With PBEsol+U, we obtain for BaSrZrTiO6 (space group F-43m) (remark: doubtful: it includes the strain energy of another functional's geometry) a formation energy referenced to the R3m phases of BaSrTi2O6 and BaSrZr2O6 of -7.093 meV per atom.